Computed values

When W2Mo8AlNi (P-1) is calculated with DFT (r2SCAN), the transverse elastic wave velocity in the polycrystal is 3.053 km s⁻¹ and the Debye temperature from elastic wave velocities is 410.4 K.